DFT results

[DFT (PBEsol)] scheelite-type yttrium orthovanadate, neutral vanadium-on-Y antisite, 24-atom cell, from the pure elements: E_f = 5.9 eV
[r2SCAN meta-GGA] LaTaN₂O in Fmm2, Si-for-N substitution (Si_N) (6-fold site), 1 in 16: substitutional energy = 6.5 eV
[HSE06 hybrid DFT] TiV2, (10-10) film, about 13 Å thick: workfunction = 4.1 eV
[HSE06 hybrid DFT] Pb₂CdSnTe₄ in P4mm: N(E) within ~0.4 eV of EF = 0.060 states/eV per atom
[HSE06 hybrid DFT] SiN₂ in Pa3̄, Ni-for-N substitution (Ni_N), 1 in 32: computed highest occupied to lowest unoccupied eigenvalue gap = 2.367 eV, cell spin magnetic moment = 1 μB, maximum atom-resolved spin moment = 0.441 μB
[HSE06@PBE] Ba2MgSO6 in Fm-3m, (110) surface, 11.0 Å film: computed bandgap = 3.0 eV
[RS-DDH] JBW-type silica, N-for-O substitution (N_O) (site 2 of 4), 1 in 24 (remark: doubtful): computed maximum bandgap in the neighbourhood of the Fermi energy = 6.314 eV [lab value: undoped SiO2 (quartz, P3121): band gap 9.0 eV (approximate)]
[r2SCAN meta-GGA] Ba₂LaTaO₆ in R3̄, Co-for-Ta substitution (Co_Ta), 1 in 4: lattice parameter a = 6.088 angstrom, unit cell dimension c = 14.78 angstrom, mean dopant-site bond length (CN = 6) = 1.890 angstrom, change in average atomic volume = -2.370 %
[HSE06 hybrid DFT] YScIn2N4 in I-4m2, (100) surface, 4.7 Å film: computed Eg (direct) = 1.964 eV
[rVV10] SnTe2 in P63mc, Sb substituting for Te (site 1 of 2), 1 in 16: N(E) within ~0.4 eV of EF = 0.616 states/eV per atom
[DFT (PBEsol)] YRh4B4 in P42/nmc, N substituting for B, 1 in 16: N(E) within ~0.4 eV of EF = 0.387 states/eV per atom
[PBEsol+DMFT] Sr₃ZrFe₂O₉ in P3̄m1: long-time d-shell moment in the paramagnet (maximum over sites) = 3.803 μB, maximum instantaneous local moment of a d shell = 3.958 μB
[r2SCAN+SOC] Zr₂AlSi₂ in P1̄, Ga-for-Al substitution (Ga_Al), 1 in 6: N(E) within ~0.4 eV of EF = 0.419 states/eV per atom
[DFT (PBEsol)] Co2TiO4 in Imma, neutral Ti-on-Co antisite (4-fold site), 28-atom cell, from the pure elements (remark: not the ground state): E_f = -5.4 eV
[DFT (PBEsol)] Nb₆C₅N in P3̄1m (remark: without LO-TO splitting): highest-frequency Γ mode without LO–TO splitting = 730 cm-1
[vdW-DF-cx] Ti₃VN₂ in Imma (remark: doubtful: it includes the strain energy of another functional's geometry): mixing enthalpy with respect to P42/mnm Ti₂N and P42/mnm V₂N = -0.718 meV per atom
[HSE06 hybrid DFT] orthorhombic copper germanium selenide, Sn-for-Se substitution (Sn_Se) (next to 2 Cu and 2 Ge), 1 in 15: N(E) within ~0.4 eV of EF = 0.075 states/eV per atom
[WC] Ba3Lu2O6 in I4/mmm: average electron effective mass = 1.09 m₀
[r2SCAN meta-GGA] ordered Ta₀.₅Nb₀.₅P in Pc, neutral Nb interstitial (Nbᵢ), 32-atom cell (remark: doubtful: a label or description may not fit the structure that was computed): largest host-atom relaxation distance = 2.262 angstrom
[vdW-DF3-opt1] ZrTa₂NbN₄ in P6̄m2: N(E) within ~0.2 eV of EF = 0.212 states/eV per atom
[DFT (PBEsol)] Y₃AsS₂ in P3̄m1, (112̄0) surface plane, 3.9 Å film (remark: doubtful): N(E) within ~0.2 eV of EF = 0.676 states/eV per atom
[SCAN+rVV10] KCaBrI₂ in P2₁/m, (010) surface plane, 9.2 Å film: IP = 6.4 eV
[DFT (PBEsol)] BaMg₂AuZn in I4mm, (100) surface plane, 4.5 Å film: E_surf = 0.7 J/m2
[DFT (PBEsol)] LiUO3 in R3c, (11-20) surface, 5.4 Å film: electron affinity = 3.2 eV
[DFT-LDA] ordered Mg₀.₄Zn₀.₆S in Imm2, (100) surface plane, 7.7 Å film: electron affinity = 3.7 eV
[HSE06 hybrid DFT] PdZn₃ in C2/m, neutral vacant Pd site (Va_Pd), 32-atom cell: N(E) within ~0.4 eV of EF = 0.247 states/eV per atom
[PET-OMat-S (machine-learned potential)] CrRh8 in I4/mmm, (110) surface, 11.3 Å film: E_surf = 2.4 J/m2
[r2SCAN+D3(BJ)] CuC₃NH₄I in P1̄, 2D slab, 1 layer: formation energy per atom = -0.1 eV atom⁻¹
[SevenNet-0 (machine-learned potential)] barium cuprate in P4/mmm, neutral vacant Ba site (Va_Ba), 32-atom cell, from the pure elements: E_f = 6.8 eV
[r2SCAN meta-GGA] delta′-niobium nitride in P6₃/mmc, Re-for-Nb substitution (Re_Nb), 1 in 18: substitutional energy = 3.8 eV
[DFT (PBEsol)] ScIn₂N₃ in Immm, neutral vacant Sc site (Va_Sc), 30-atom cell, from the pure elements (remark: doubtful): E_f = 8.7 eV
[HSE06 hybrid DFT] In6Al7 in R-3m (remark: doubtful): N(E) within ~0.4 eV of EF = 0.346 states/eV per atom